Simulation summary

Q: What does Meep, on r2SCAN with the gap of HSE06 give for NiSi3P4 (Pmn21)?
A: The wire-grid extinction ratio at 365 nm is 49.9 dB and the wire-grid transmittance at 365 nm is 60 %.

Q: What does Meep, on r2SCAN give for Sc2ReAl (Fm-3m, cubic)?
A: The wire-grid extinction ratio at 365 nm is 40.1 dB and the wire-grid transmittance at 365 nm is 63 %.

Q: What does Meep, on r2SCAN with the gap of HSE06 give for Bi2SnS4 (Pnma, orthorhombic)?
A: The wire-grid extinction ratio at 365 nm is 55.4 dB and the wire-grid transmittance at 365 nm is 57 %.

Task: estimate the Meep, on r2SCAN result for ReMn2CuSi5 (Imm2) (gap: own, wavelength: 365, period: 100, width: 30, height: 150).
Answer: wire-grid extinction ratio at 365 nm 48.9 dB and wire-grid transmittance at 365 nm 52 %

Task: estimate the Meep, on r2SCAN+U result for FePdO2 (R-3m, rhombohedral).
Answer: wire-grid extinction ratio at 365 nm 15.7 dB and wire-grid transmittance at 365 nm 67 %

Q: What does Meep, on r2SCAN+U with the gap of HSE06 give for FeIr3O6 (R3, rhombohedral)?
A: The wire-grid extinction ratio at 365 nm is 24.0 dB and the wire-grid transmittance at 365 nm is 68 %.

Task: estimate the Meep, on r2SCAN result for MgV6O15 (Cm, monoclinic).
Answer: wire-grid extinction ratio at 365 nm 7.5 dB and wire-grid transmittance at 365 nm 83 %

Q: What does Meep, on r2SCAN give for Sc3HfTc2Al2 (Pn-3m, cubic)?
A: The wire-grid extinction ratio at 365 nm is 40.7 dB and the wire-grid transmittance at 365 nm is 64 %.

Task: estimate the Meep, on r2SCAN+rVV10 result for Ag3Ru4Te9Br (P21, monoclinic) (gap: HSE06, wavelength: 365, period: 100, width: 30, height: 150).
Answer: wire-grid extinction ratio at 365 nm 43.4 dB and wire-grid transmittance at 365 nm 62 %

Q: What does Meep, on r2SCAN with the gap of HSE06 give for ordered In0.25Ga0.75Sb (I-42m, tetragonal)?
A: The wire-grid extinction ratio at 365 nm is 37.7 dB and the wire-grid transmittance at 365 nm is 60 %.

Q: What does Meep, on r2SCAN+U with the gap of HSE06 give for NiPdO3 (R3c)?
A: The wire-grid extinction ratio at 365 nm is 31.9 dB and the wire-grid transmittance at 365 nm is 65 %.

Task: estimate the Meep, on PBEsol result for W2Re2CN (P-6m2, hexagonal) (gap: HSE06, wavelength: 365, period: 100, width: 30, height: 150).
Answer: wire-grid extinction ratio at 365 nm 56.4 dB and wire-grid transmittance at 365 nm 57 %